Simulation summary

Crystal & Symmetry & System & Method & Remark & Result \\
\hline
cubic Pt2Si & Fm-3m & - & TM & - & density of states N(E) averaged over approximately E_F ± 0.2 eV 0.566 states/eV per atom; average electron speed at the Fermi level 4.997 10⁵ m/s \\
NbTiN2 & Pmc21 & - & MS1 & - & density of states N(E) averaged over approximately E_F ± 0.2 eV 0.586 states/eV per atom \\
tetragonal Al2InNi3 & P4/mmm & - & LDA (VWN) & - & density of states N(E) averaged over approximately E_F ± 0.2 eV 0.367 states/eV per atom \\
cubic Cu4InEr & F-43m & using the ErAuCu4 cell parameters & DFT-HSE06 & - & density of states N(E) averaged over approximately E_F ± 0.2 eV 1.256 states/eV per atom; spin polarization around the Fermi energy -95.59 %; largest local magnetic moment (spin contribution) 2.872 μ_B \\
orthorhombic PtIr3Mo4 & Cmm2 & - & optB86b-vdW & - & density of states N(E) averaged over approximately E_F ± 0.2 eV 0.576 states/eV per atom \\
tetragonal NiRu2W & P4/mmm & - & DFT-r2SCAN & - & density of states N(E) averaged over approximately E_F ± 0.2 eV 0.522 states/eV per atom; average electron speed at the Fermi level 5.026 10⁵ m/s \\
La2GaCoO6 & R-3 & on the lattice of La2InGaO6 & DFT-PBEsol & doubtful: two programs disagree under PBEsol & density of states N(E) averaged over approximately E_F ± 0.2 eV 0.784 states/eV per atom \\
rhombohedral VHf2S3Se3 & R3 & - & r2SCAN+rVV10 & - & density of states N(E) averaged over approximately E_F ± 0.2 eV 0.321 states/eV per atom; spin polarization around the Fermi energy 75.60 %; largest local magnetic moment (spin contribution) 1.371 μ_B \\
hexagonal PdYP & P6_3/mmc & under biaxial strain of +1% in the (0001) plane & WC & - & density of states N(E) averaged over approximately E_F ± 0.2 eV 0.361 states/eV per atom \\
cubic SnZnRhRu & F-43m & - & r2SCAN+rVV10 & - & density of states N(E) averaged over approximately E_F ± 0.2 eV 0.282 states/eV per atom; average electron speed at the Fermi level 7.999 10⁵ m/s \\
rhombohedral In4NAs3 & R3m & - & DFT-HSE06 & - & density of states N(E) averaged over approximately E_F ± 0.2 eV 0.057 states/eV per atom \\
tetragonal Ga2ZnAgLa & I-4m2 & - & optB88-vdW & - & density of states N(E) averaged over approximately E_F ± 0.2 eV 0.399 states/eV per atom \\
trigonal Mo2C & P-3m1 & - & LAK & - & density of states N(E) averaged over approximately E_F ± 0.2 eV 0.463 states/eV per atom; average electron speed at the Fermi level 6.548 10⁵ m/s \\
HfTe2 & P63mc & -2% biaxial strain in the (0001) plane & r2SCAN+rVV10 & - & density of states N(E) averaged over approximately E_F ± 0.2 eV 0.255 states/eV per atom; strain energy per atom 7.798 meV per atom; mean in-plane stress σ_∥ (positive = tensile) -2.031 GPa \\
Pd2AuSn & Fm-3m & - & LDA+SOC & - & density of states N(E) averaged over approximately E_F ± 0.2 eV 0.435 states/eV per atom; average electron speed at the Fermi level 8.513 10⁵ m/s \\
cubic InCu4Sc & F-43m & +0.8% strain applied along the [001] axis & r2SCAN+rVV10 & - & density of states N(E) averaged over approximately E_F ± 0.2 eV 0.096 states/eV per atom; strain energy per atom 0.431 meV per atom; uniaxial stress σ (positive in tension) 1.227 GPa \\